Calculated properties

r2SCAN+rVV10 predicts that the etch step (*N)SiF3 + H2S(g) → *NH + SiF3(SH)(g) (H2S breaking the last Si-N back bond; once the site has reacted with 2 HF; the site also has a dative bond) on β-Si<sub>3</sub>N<sub>4</sub>(0001) slab capped with 6.0 NH<sub>2</sub>/nm² and 6.0 NH/nm² (cell area 1.50 nm²) (remark: other bonds change too; the reference surface relaxed to a lower form) has a Si-S distance at the transition state (a bond that the reaction forms) of 3.47 Å, a N-H distance at the transition state (a bond that the reaction forms) of 1.31 Å, a sulfur–hydrogen separation in the transition state for the bond that breaks of 1.72 Å, a silicon–nitrogen separation in the transition state for the bond that breaks of 1.86 Å and a lower bound on the magnitude of the TS imaginary frequency of 991 cm-1.